DFT results

PdY (space group Cmcm, no. 63), (100) surface orientation, in-plane transport direction orthogonal to [001], no grain boundaries, purely diffuse surface scattering by r2SCAN + a Boltzmann size-effect model (remark: not checked against measurements; its bulk resistivity comes from a calculation that missed its lab check) → ρ<sub>film</sub> (5 nm, 295 K) 40.5 micro-ohm cm, ρ<sub>film</sub> (10 nm, 295 K) 34.1 micro-ohm cm, ρ<sub>film</sub> (20 nm, 295 K) 30.4 micro-ohm cm
InLuPd (space group P-62m, no. 189), (10-10) surface orientation, [0001] transport direction, no grain boundaries, purely diffuse surface scattering by r2SCAN + a Boltzmann size-effect model (remark: not checked against measurements; its bulk resistivity comes from a calculation that missed its lab check; the phonons aren't converged) → ρ<sub>film</sub> (5 nm, 295 K) 29.0 micro-ohm cm, ρ<sub>film</sub> (10 nm, 295 K) 27.1 micro-ohm cm, ρ<sub>film</sub> (20 nm, 295 K) 26.1 micro-ohm cm
tetragonal Si<sub>2</sub>W, (100) surface orientation, [010] transport direction, no grain boundaries, purely diffuse surface scattering by r2SCAN + a Boltzmann size-effect model (remark: not checked against measurements; its bulk resistivity comes from a calculation that missed its lab check) → ρ<sub>film</sub> (5 nm, 295 K) 53.9 micro-ohm cm, ρ<sub>film</sub> (10 nm, 295 K) 36.1 micro-ohm cm, ρ<sub>film</sub> (20 nm, 295 K) 25.8 micro-ohm cm
bcc Li, orientation-averaged, single crystal, diffuse surface scattering (p = 0) by r2SCAN + a Boltzmann size-effect model → ρ<sub>film</sub> (5 nm, 295 K) 20.5 micro-ohm cm, ρ<sub>film</sub> (10 nm, 295 K) 15.5 micro-ohm cm, ρ<sub>film</sub> (20 nm, 295 K) 12.7 micro-ohm cm, ρ<sub>film</sub> (50 nm, 295 K) 11.0 micro-ohm cm
Al, (110) surface orientation, in-plane transport direction orthogonal to [1-10], no grain boundaries, purely diffuse surface scattering by r2SCAN + a Boltzmann size-effect model → ρ<sub>film</sub> (5 nm, 295 K) 6.35 micro-ohm cm, ρ<sub>film</sub> (10 nm, 295 K) 4.50 micro-ohm cm, ρ<sub>film</sub> (20 nm, 295 K) 3.43 micro-ohm cm
L12 PdCu3 (space group Pm-3m), averaged over orientations, single crystal with fully diffuse surfaces by RPBE + a Boltzmann size-effect model (remark: not checked against measurements; its bulk resistivity comes from a calculation that missed its lab check) → ρ<sub>film</sub> (5 nm, 295 K) 10.9 micro-ohm cm, ρ<sub>film</sub> (10 nm, 295 K) 7.40 micro-ohm cm, ρ<sub>film</sub> (20 nm, 295 K) 5.42 micro-ohm cm, ρ<sub>film</sub> (50 nm, 295 K) 4.11 micro-ohm cm
Al<sub>6</sub>Re (space group Cmcm, no. 63), (100) surface orientation, [010] transport direction, no grain boundaries, purely diffuse surface scattering by r2SCAN + a Boltzmann size-effect model (remark: not checked against measurements; its bulk resistivity comes from a calculation that missed its lab check) → ρ<sub>film</sub> (5 nm, 295 K) 62.3 micro-ohm cm, ρ<sub>film</sub> (10 nm, 295 K) 50.8 micro-ohm cm, ρ<sub>film</sub> (20 nm, 295 K) 45.0 micro-ohm cm
HfNi<sub>2</sub>Si<sub>2</sub> (space group I4/mmm, no. 139), (001) surface orientation, [100] transport direction, no grain boundaries, purely diffuse surface scattering by r2SCAN + a Boltzmann size-effect model (remark: not checked against measurements; its bulk resistivity comes from a calculation that missed its lab check) → ρ<sub>film</sub> (5 nm, 295 K) 28.0 micro-ohm cm, ρ<sub>film</sub> (10 nm, 295 K) 22.3 micro-ohm cm, ρ<sub>film</sub> (20 nm, 295 K) 18.9 micro-ohm cm
LaCu2 (space group P6/mmm), (0001) top surface, current in that plane and perpendicular to [11-20], single crystal with fully diffuse surfaces by r2SCAN + a Boltzmann size-effect model (remark: not checked against measurements; its bulk resistivity comes from a calculation that missed its lab check) → ρ<sub>film</sub> (5 nm, 295 K) 22.1 micro-ohm cm, ρ<sub>film</sub> (10 nm, 295 K) 19.3 micro-ohm cm, ρ<sub>film</sub> (20 nm, 295 K) 17.9 micro-ohm cm
Ge<sub>2</sub>Sc (space group Cmcm, no. 63), (100) surface orientation, in-plane transport direction orthogonal to [001], no grain boundaries, purely diffuse surface scattering by r2SCAN + a Boltzmann size-effect model (remark: not checked against measurements; its bulk resistivity comes from a calculation that missed its lab check) → ρ<sub>film</sub> (5 nm, 295 K) 51.3 micro-ohm cm, ρ<sub>film</sub> (10 nm, 295 K) 41.1 micro-ohm cm, ρ<sub>film</sub> (20 nm, 295 K) 35.9 micro-ohm cm
PdAl (space group P213), (111) top surface, current in that plane and perpendicular to [10-1], single crystal with fully diffuse surfaces by r2SCAN + a Boltzmann size-effect model (remark: not checked against measurements; its bulk resistivity comes from a calculation that missed its lab check; leaves out conduction by topological surface states) → ρ<sub>film</sub> (5 nm, 295 K) 32.2 micro-ohm cm, ρ<sub>film</sub> (10 nm, 295 K) 22.8 micro-ohm cm, ρ<sub>film</sub> (20 nm, 295 K) 17.7 micro-ohm cm
Ag<sub>2</sub>Si<sub>2</sub>Sr (space group I4/mmm, no. 139), (100) surface orientation, in-plane transport direction orthogonal to [010], no grain boundaries, purely diffuse surface scattering by r2SCAN + a Boltzmann size-effect model (remark: not checked against measurements; its bulk resistivity comes from a calculation that missed its lab check) → ρ<sub>film</sub> (5 nm, 295 K) 17.5 micro-ohm cm, ρ<sub>film</sub> (10 nm, 295 K) 12.8 micro-ohm cm, ρ<sub>film</sub> (20 nm, 295 K) 10.2 micro-ohm cm